Simulation summary

formula  system  functional  remark  result
Ge substituted for one Mo atom 4.6 Å beneath the Mo/Si-terminated tetragonal MoSi2(110) surface  -  BEEF-vdW on rescaled rev-vdW-DF2 geometries  the same calculation in rev-vdW-DF2 missed its lab check on pure metals  substitution energy (Ge taken from solid Ge, Mo returned to solid Mo) 5.08 eV
Sn in place of one Co atom 3.8 Å below the Co/Si-terminated CoSi2(110) surface  -  BEEF-vdW on rescaled rev-vdW-DF2 geometries  the same calculation in rev-vdW-DF2 missed its lab check on pure metals  substitution energy (Sn taken from solid α-Sn, Co returned to ferromagnetic solid Co) 3.85 eV
Al_Pt defect 2.3 Å below the Pt(111) surface  -  BEEF-vdW on rescaled rev-vdW-DF2 geometries  the same calculation in rev-vdW-DF2 missed its lab check on pure metals  substitution energy (Al taken from solid Al, Pt returned to solid Pt) -2.91 eV; segregation energy (from the like site 4.6 Å deep, negative if this site is favored) -0.12 eV
S in place of one Ir atom 2.2 Å below the Ir(111) surface  -  r²SCAN+rVV10 on rescaled rev-vdW-DF2 geometries  the same calculation in rev-vdW-DF2 missed its lab check on pure metals  substitution energy (S taken from gaseous H2S minus H2, Ir returned to solid Ir) 1.97 eV; segregation energy (from the like site 4.4 Å deep, negative if this site is favored) -0.67 eV
TiSi2(111) (Strukturbericht C54, Si termination) with Br on one top-plane Si site  off-site relaxation of Br, indices for a cell with a < b < c  rev-vdW-DF2  this method missed its lab check on pure metals; the clean surface is partly reconstructed  substitution energy (Br taken from gaseous HBr minus ½ H2, Si returned to solid Si) -1.40 eV; segregation energy (from the like site 4.4 Å deep, negative if this site is favored) -3.43 eV
In_Ru defect 0.7 Å below the Ru(10-10) surface  In does not stay on-site when relaxed  r²SCAN+rVV10 on rescaled rev-vdW-DF2 geometries  the same calculation in rev-vdW-DF2 missed its lab check on pure metals  substitution energy (In taken from gaseous InH3 minus 3/2 H2, Ru returned to solid Ru) -3.08 eV; segregation energy (from the like site 4.6 Å deep, negative if this site is favored) -2.01 eV
P substituting for one Si atom at a depth of 1.9 Å in Si-terminated NbSi2(10-12)  -  r²SCAN+rVV10 on rescaled rev-vdW-DF2 geometries  the same calculation in rev-vdW-DF2 missed its lab check on pure metals  substitution energy (P taken from gaseous PH3 minus 3/2 H2, Si returned to solid Si) -0.58 eV; segregation energy (from the like site 4.1 Å deep, negative if this site is favored) -0.19 eV
Al in place of one Sc atom 2.6 Å below the Al/Sc-terminated Al3Sc(111) surface  -  RPBE on rescaled rev-vdW-DF2 geometries  the same calculation in rev-vdW-DF2 missed its lab check on pure metals  substitution energy (Al taken from solid Al, Sc returned to solid Sc) 2.04 eV; segregation energy (from the like site 4.9 Å deep, negative if this site is favored) -0.42 eV
substitutional Mg at the Ni site 1.7 Å below the Ni/Si-terminated NiSi(111) surface  b < a < c setting, Mg relaxes off-site  rev-vdW-DF2  this method missed its lab check on pure metals; a host atom moved far off its site; metastable, as a structure with a displaced host atom lies lower  substitution energy (Mg taken from solid Mg, Ni returned to ferromagnetic solid Ni) 1.73 eV; segregation energy (from the like site 4.0 Å deep, negative if this site is favored) -0.71 eV
Mg in place of one Si atom 1.4 Å below the Si-terminated NiSi2(111) surface  -  rev-vdW-DF2  this method missed its lab check on pure metals  substitution energy (Mg taken from solid Mg, Si returned to solid Si) 0.22 eV; segregation energy (from the like site 4.6 Å deep, negative if this site is favored) 0.60 eV
one boron atom incorporated on the titanium sublattice of Ti5Si3 at 0.2 Å below the Si/Ti-terminated (0001) face  B does not stay on-site when relaxed  rev-vdW-DF2  this method missed its lab check on pure metals  substitution energy (B taken from gaseous BH3 minus 3/2 H2, Ti returned to solid Ti) 0.30 eV; segregation energy (from the like site 5.1 Å deep, negative if this site is favored) -1.66 eV
In_Cu defect 3.6 Å below the Cu(100) surface  -  BEEF-vdW on rescaled rev-vdW-DF2 geometries  the same calculation in rev-vdW-DF2 missed its lab check on pure metals  substitution energy (In taken from gaseous InH3 minus 3/2 H2, Cu returned to solid Cu) -1.69 eV; segregation energy (from the like site 5.4 Å deep, negative if this site is favored) 0.00 eV
Si_Cu in CuAl2(001) (θ phase, Al-terminated, site depth 1.0 Å)  -  r²SCAN+rVV10 on rescaled rev-vdW-DF2 geometries  the same calculation in rev-vdW-DF2 missed its lab check on pure metals  substitution energy (Si taken from solid Si, Cu returned to solid Cu) 0.83 eV
Cl substituting for one Mo atom 2.3 Å beneath the stepped Mo(321) surface  -  rev-vdW-DF2  this method missed its lab check on pure metals  substitution energy (Cl taken from gaseous HCl minus ½ H2, Mo returned to solid Mo) 3.67 eV; segregation energy (from the like site 4.0 Å deep, negative if this site is favored) 0.06 eV
Mg_Pt in PtSi(011) (Si-terminated, site depth 1.0 Å)  b < a < c setting, Mg relaxes off-site  RPBE on rescaled rev-vdW-DF2 geometries  the same calculation in rev-vdW-DF2 missed its lab check on pure metals  substitution energy (Mg taken from solid Mg, Pt returned to solid Pt) 0.93 eV; segregation energy (from the like site 4.0 Å deep, negative if this site is favored) -0.71 eV
one tin atom incorporated on the iridium sublattice of IrAl at 2.3 Å below the Al/Ir-terminated (110) face  -  rev-vdW-DF2  this method missed its lab check on pure metals  substitution energy (Sn taken from solid α-Sn, Ir returned to solid Ir) 2.80 eV; segregation energy (from the like site 4.4 Å deep, negative if this site is favored) -1.18 eV
Sb in place of one Al atom 5.3 Å below the Al-terminated Al3Ta(110) surface  -  r²SCAN+rVV10 on rescaled rev-vdW-DF2 geometries  the same calculation in rev-vdW-DF2 missed its lab check on pure metals  substitution energy (Sb taken from gaseous SbH3 minus 3/2 H2, Al returned to solid Al) 0.13 eV
Mg in place of one Si atom 1.5 Å below the Si-terminated IrSi(011) surface  axes b < a < c  RPBE on rescaled rev-vdW-DF2 geometries  the same calculation in rev-vdW-DF2 missed its lab check on pure metals  substitution energy (Mg taken from solid Mg, Si returned to solid Si) 1.69 eV
(112) slab of tetragonal WSi2 with one S atom substituted at the W site 1.2 Å below its Si-terminated surface  S does not stay on-site when relaxed  r²SCAN+rVV10 on rescaled rev-vdW-DF2 geometries  the same calculation in rev-vdW-DF2 missed its lab check on pure metals; metastable, as the impurity lies over 1 eV lower away from the site  substitution energy (S taken from gaseous H2S minus H2, W returned to solid W) 2.60 eV; segregation energy (from the like site 5.1 Å deep, negative if this site is favored) -2.14 eV
C substituting for one Si atom at a depth of 2.6 Å in Si-terminated RhSi(011) (MnP structure)  indices refer to a cell with b < a < c  BEEF-vdW on rescaled rev-vdW-DF2 geometries  the same calculation in rev-vdW-DF2 missed its lab check on pure metals  substitution energy (C taken from gaseous CH4 minus 2 H2, Si returned to solid Si) 4.70 eV; segregation energy (from the like site 4.2 Å deep, negative if this site is favored) -0.35 eV
Al in place of one Rh atom 2.3 Å below the Al/Rh-terminated RhAl(110) surface  -  BEEF-vdW on rescaled rev-vdW-DF2 geometries  the same calculation in rev-vdW-DF2 missed its lab check on pure metals  substitution energy (Al taken from solid Al, Rh returned to solid Rh) 1.95 eV
Cu_Ta defect 2.2 Å below the Ta(110) surface  -  RPBE on rescaled rev-vdW-DF2 geometries  the same calculation in rev-vdW-DF2 missed its lab check on pure metals  substitution energy (Cu taken from solid Cu, Ta returned to solid Ta) 0.92 eV; segregation energy (from the like site 4.6 Å deep, negative if this site is favored) 0.30 eV
Ru in place of one Rh atom in the top plane of the Rh(100) surface  -  RPBE on rescaled rev-vdW-DF2 geometries  the same calculation in rev-vdW-DF2 missed its lab check on pure metals  substitution energy (Ru taken from solid Ru, Rh returned to solid Rh) 0.46 eV; segregation energy (from the like site 3.7 Å deep, negative if this site is favored) 0.39 eV
Ge on Ti's site in amorphous Ti42C17N41  mean over sites  RPBE on r²SCAN geometries  not checked against measurements; a learned potential made the glass  substitution energy (against bulk Ge and bulk Ti) 4.38 eV
W in place of one Si atom 2.1 Å below the Sc-terminated ScSi(010) surface  axes c < a < b, W relaxes off the site  rev-vdW-DF2  this method missed its lab check on pure metals; a host atom moved far off its site  substitution energy (W taken from solid W, Si returned to solid Si) 3.24 eV
P_Nb defect 2.2 Å below the Nb(110) surface  -  rev-vdW-DF2  this method missed its lab check on pure metals  substitution energy (P taken from gaseous PH3 minus 3/2 H2, Nb returned to solid Nb) -1.04 eV; segregation energy (from the like site 4.6 Å deep, negative if this site is favored) 0.49 eV
Rh at an Mo site in a-MoN  mean across local environments, one per site  r2SCAN  not checked against measurements; a learned potential made the glass  substitution energy (against bulk Rh and bulk Mo) 1.48 eV
single substitutional Ge impurity in the surface plane of W(100)  -  BEEF-vdW on rescaled rev-vdW-DF2 geometries  the same calculation in rev-vdW-DF2 missed its lab check on pure metals  substitution energy (Ge taken from solid Ge, W returned to solid W) -1.63 eV; segregation energy (from the like site 4.6 Å deep, negative if this site is favored) -3.22 eV
one chlorine atom incorporated on the ruthenium sublattice of RuAl at 2.1 Å below the Al/Ru-terminated (110) face  -  rev-vdW-DF2  this method missed its lab check on pure metals  substitution energy (Cl taken from gaseous HCl minus ½ H2, Ru returned to solid Ru) 2.90 eV; segregation energy (from the like site 4.2 Å deep, negative if this site is favored) -0.27 eV
Si_Ni substitutional defect 4.4 Å beneath the Ni-terminated (100) surface of δ-Ni2Si  indices refer to a cell with b < a < c  RPBE on rescaled rev-vdW-DF2 geometries  the same calculation in rev-vdW-DF2 missed its lab check on pure metals; the clean slab may be magnetic  substitution energy (Si taken from solid Si, Ni returned to ferromagnetic solid Ni) 1.43 eV
I in place of one Co atom 3.0 Å below the Co/Si-terminated CoSi(100) surface  I relaxes off the site  RPBE on rescaled rev-vdW-DF2 geometries  the same calculation in rev-vdW-DF2 missed its lab check on pure metals; the clean slab may be magnetic; metastable, as a structure with a displaced host atom lies over 1 eV lower  substitution energy (I taken from gaseous HI minus ½ H2, Co returned to ferromagnetic solid Co) 7.60 eV
Al-terminated γ-TiAl(110) with one Al atom replaced by B at a depth of 5.5 Å  hkl relative to the axes of the 4-atom unit cell  BEEF-vdW on rescaled rev-vdW-DF2 geometries  the same calculation in rev-vdW-DF2 missed its lab check on pure metals  substitution energy (B taken from gaseous BH3 minus 3/2 H2, Al returned to solid Al) 0.78 eV